Within binary-encounter-Bethe (BEB) theory on Hartree-Fock orbitals with an ωB97M-V threshold, gaseous GeH3(NEt2) (name: (diethylamino)germane) (remark: not checked against measurements) is found to have a total electron-impact ionization cross section at 70 eV of 17.3 Å², a total electron-impact ionization cross section at 100 eV of 16.8 Å², a total electron-impact ionization cross section at 200 eV of 13.1 Å², a total electron-impact ionization cross section at 500 eV of 7.60 Å² and a total electron-impact ionization cross section at 1000 eV of 4.58 Å².

Interstitial Fe in β-Si3N4 [P63/m] (net spin 3 μB at charge -1 and 2 μB at charge -2, in a metastable form at charge -2) was studied in DD-r2SCAN, where its mass-weighted displacement ΔQ between the charge states (-1/-2) equals 1.78 amu^½ Å and its largest displacement of an atom between the charge states (-1/-2) equals 0.24 Å.